First-principles data

Formula, Symmetry, Case, Functional, Remark, Surface energy [J/m2]
BaCuGe, Pnma, (001) surface, DFT (r2SCAN), -, 0.71
Al₄GaNa₈HSi₆BO₂₆F(011̄) slab, #1, -, DFT (r2SCAN), may be polar, 1.06
Ca3LaHf4O12, Pm, (101) surface, DFT (r2SCAN), -, 1.15
Re₃W₂O₂N₈H₅(010) slab, #8, -, r2SCAN+rVV10, -, 3.19
Be₂₃Zn₈GeTe₃₂(110) slab, #111, -, DFT (r2SCAN), -, 0.33
TaCu₃SeS₃(0001) slab, #160, -, DFT (r2SCAN), may be polar, 0.71
AlIn₂AuAs₂Te₂(001) slab, #115, -, r2SCAN+rVV10, -, 0.13
CsCl-type nickel beryllide(210) slab, -, spin polarisation off, DFT (r2SCAN), -, 2.75
SrPoO₃(001) slab, #19, -, DFT (r2SCAN), -, 0.53
RbTe3, Cmcm, (131) surface, r2SCAN+rVV10, -, 0.23
Pb2As2O7, C2, (021) surface, DFT (r2SCAN), -, 0.37
PdPtIn2, P-3m1, (20-21) surface, DFT (r2SCAN), -, 1.07